Computed values

[GW (G0W0@PBE)] MgHfIrAl (F-43m): computed energy gap = 1.45 eV
[PET-MAD-S 1.6 (machine-learned potential)] hexagonal V4AgCuC2 (No. 187): Hill-averaged shear modulus GH = 71.70 GPa, Hill-averaged Young's modulus = 187.0 GPa, elastic constant C11 = 290.3 GPa, elastic constant C12 = 95.66 GPa, elastic constant C13 = 103.9 GPa, elastic constant C33 = 245.6 GPa